Calculated properties

Ba1 O3 Ta1 (space group Pm-3m, #221) (+1% (111) biaxial strain) was studied in LDA, where its DOS within ~0.2 eV of E_F equals 0.222 states/eV per atom, its E_strained − E_unstrained equals 2.380 meV/atom and its average in-plane stress (tensile positive) equals 3.053 GPa.